Simulation summary

transition-state theory on r2SCAN+rVV10 gives the reaction Zr-O + H2S → Zr-SH + H-O of one molecule with one Zr-O bond in ZrO$_{2}$ in non-crystalline form (for one representative 2.04 Å Zr–O bond, attacked Zr coordinated by 6 O, leaving O by 3 Zr, at 106° and 142° to the breaking bond) (remark: not checked against measurements; a learned potential made the glass; other bonds change too; may be several orders of magnitude too high; the search is unsure in glasses with a metal; the attacked bond doesn't fully break; no tunnelling or back reaction) a log10(k/s⁻¹) at 25 °C, with the molecule already next to the bond of 2.7 and a common logarithm of the rate per bond in s⁻¹ at sorption equilibrium with 1 bar of gas at 25 °C of -45.1.

r2SCAN+rVV10 + harmonic transition-state theory on rescaled rev-vdW-DF2 geometries and vibrations predicts that Cl diffusion into the Si-terminated C54-TiSi$_{2}$(111) surface (axes a < b < c, 1.5 Cl atoms/nm², from its most stable site on the surface to that 2.15 to 4.3 Å deep) (remark: not checked against measurements; the clean surface is partly reconstructed; the saddle leads to a state with a displaced host atom) has a decadic logarithm of the 200 °C rate coefficient in s⁻¹ of -44.1, a decadic logarithm of the 300 °C rate coefficient in s⁻¹ of -34.3 and a decadic logarithm of the 400 °C rate coefficient in s⁻¹ of -27.4.

BEEF-vdW + harmonic transition-state theory on rescaled rev-vdW-DF2 geometries and vibrations gives the outward O diffusion step at the CoAl(110) surface terminated by Al and Co (O_sub → O_ads between lowest-energy sites, starting depth ≤ 2.15 Å, weakest-bound of 3 adatoms per cell (4.4 nm⁻²), the rest coadsorbed) (remark: not checked against measurements; a lower route may have been missed; the saddle leads to a state with another adatom moved) a decadic logarithm of the 200 °C rate coefficient in s⁻¹ of 7.0, a decadic logarithm of the 300 °C rate coefficient in s⁻¹ of 8.0 and a decadic logarithm of the 400 °C rate coefficient in s⁻¹ of 8.7.

BEEF-vdW + harmonic transition-state theory on rescaled rev-vdW-DF2 geometries and vibrations predicts that inward diffusion of N at the Ru(10-10) surface (the most weakly bound atom of an adsorbed layer of 4.3 N atoms/nm² (3 per cell), with the others left on the surface, from its most stable site up to 2.15 Å deep to that 2.15 to 4.3 Å deep) (remark: not checked against measurements) has a decadic logarithm of the 200 °C rate coefficient in s⁻¹ of -9.8, a decadic logarithm of the 300 °C rate coefficient in s⁻¹ of -5.8 and a decadic logarithm of the 400 °C rate coefficient in s⁻¹ of -3.1.

r2SCAN+rVV10 + harmonic transition-state theory on rescaled rev-vdW-DF2 geometries and vibrations gives inward migration of H at the N-terminated (10$\bar{1}$1) surface of ε-TaN (H coverage 1.2 atoms/nm², from the most stable surface site to the most stable subsurface site up to 2.15 Å deep, tunneling neglected) (remark: not checked against measurements) a decadic logarithm of the 200 °C rate coefficient in s⁻¹ of -2.2, a decadic logarithm of the 300 °C rate coefficient in s⁻¹ of 0.5 and a decadic logarithm of the 400 °C rate coefficient in s⁻¹ of 2.3.

transition-state theory on r2SCAN+rVV10 gives the reaction Si-F + H2S → Si-SH + HF of one molecule with one Si-F bond in fluorosilicate glass (SiOF) with 7% F (modelled as Si36F8O68) (at one 1.58 Å bond picked as typical, with the attacked Si bonded to F at 1.58, O at 1.60, O at 1.62 and O at 1.62 Å, and the leaving F to 1 Si) (remark: not checked against measurements; the glass is a bond-switching model; may be several orders of magnitude too high; no tunnelling or back reaction) a log10(k/s⁻¹) at 25 °C, with the molecule already next to the bond of -25.2 and a common logarithm of the rate per bond in s⁻¹ at sorption equilibrium with 1 bar of gas at 25 °C of -25.4.

BEEF-vdW + harmonic transition-state theory on rescaled rev-vdW-DF2 geometries and vibrations gives hydrogen in-diffusion at Pt(111) (weakest-bound adatom at 10.6 H/nm² coverage (5 per cell), other adatoms staying on the surface, most stable surface site → most stable site within 2.15 Å below the surface, tunneling neglected) (remark: not checked against measurements) a decadic logarithm of the 200 °C rate coefficient in s⁻¹ of 4.7, a decadic logarithm of the 300 °C rate coefficient in s⁻¹ of 6.1 and a decadic logarithm of the 400 °C rate coefficient in s⁻¹ of 7.2.

BEEF-vdW + harmonic transition-state theory on rescaled rev-vdW-DF2 geometries and vibrations gives diffusion of subsurface C toward the Al-terminated Al$_{3}$Ta(110) surface (1.4 C nm⁻², initial state: lowest-energy site 2.15–5 Å deep, final state: lowest-energy site ≤ 2.15 Å deep) (remark: not checked against measurements; a whole plane shifted sideways, so it may depend on the slab's size; a lower route may have been missed) a decadic logarithm of the 200 °C rate coefficient in s⁻¹ of -9.6, a decadic logarithm of the 300 °C rate coefficient in s⁻¹ of -5.6 and a decadic logarithm of the 400 °C rate coefficient in s⁻¹ of -2.8.

transition-state theory on ωB97M-V//PBE0-D3(BJ) with Lindemann falloff predicts that the gas-phase reaction CF2C(OH)CHC(CF3)OH → CF2CCHC(CF3)O + H2O (remark: this method missed its lab check on main-group rates) has a log10(k$_{uni}$/s⁻¹) at 300 °C, 100 Pa N$_{2}$ buffer gas of -3.5.

transition-state theory on r2SCAN+rVV10 gives the reaction Ca-O + H2 → Ca-H + H-O of one molecule with one Ca-O bond in amorphous CaMgSi2O6 (at one 2.31 Å bond picked for a low transition state, with the attacked Ca bonded to 6 O, and the leaving O to 1 Si and 2 Ca at angles of 108° and 132° to the bond) (remark: not checked against measurements; a learned potential made the glass; other bonds change too; may be several orders of magnitude too high; the search is unsure in glasses with a metal; the attacked bond doesn't fully break; no tunnelling or back reaction) a log10(k/s⁻¹) at 25 °C, with the molecule already next to the bond of -3.3 and a common logarithm of the rate per bond in s⁻¹ at sorption equilibrium with 1 bar of gas at 25 °C of -10.3.

r2SCAN+rVV10 + harmonic transition-state theory on rescaled rev-vdW-DF2 geometries and vibrations gives inward diffusion of O at the Al-terminated gamma-TiAl(110) surface (indices of the four-atom cell, the most weakly bound atom of an adsorbed layer of 10.2 O atoms/nm² (7 per cell), with the others left on the surface, from its most stable site on the surface to that up to 2.15 Å deep) (remark: not checked against measurements; the slab may have a lower magnetic state; the saddle leads to a state with another adatom moved) a decadic logarithm of the 200 °C rate coefficient in s⁻¹ of 2.1, a decadic logarithm of the 300 °C rate coefficient in s⁻¹ of 4.0 and a decadic logarithm of the 400 °C rate coefficient in s⁻¹ of 5.4.

BEEF-vdW + harmonic transition-state theory on rescaled rev-vdW-DF2 geometries and vibrations gives outward diffusion of N at the Al/Ir-terminated IrAl(110) surface (the most weakly bound atom of an adsorbed layer of 5.9 N atoms/nm² (3 per cell), with the others left on the surface, from its most stable site up to 2.15 Å deep to that on the surface) (remark: not checked against measurements; the layer reconstructs the surface, and other reconstructions may be lower; a lower route may have been missed; the saddle leads to a state with another adatom moved) a decadic logarithm of the 200 °C rate coefficient in s⁻¹ of 5.9, a decadic logarithm of the 300 °C rate coefficient in s⁻¹ of 7.1 and a decadic logarithm of the 400 °C rate coefficient in s⁻¹ of 8.0.